{"compound": "an interstitial N2 molecule in amorphous In-Ga-Zn oxide (In:Ga:Zn = 2:2:1)", "system": "at a site beside a void where it rests at charge 0 as an N2 molecule, with N bonded to no metal, and N bonded to no metal, Fermi level at the conduction band minimum, against N2 gas", "method": "r2SCAN meta-GGA", "remark": "a learned potential made the glass; not checked against measurements; without dispersion; one site in one model", "formation energy of the defect in the 0 charge state [eV]": 1.07}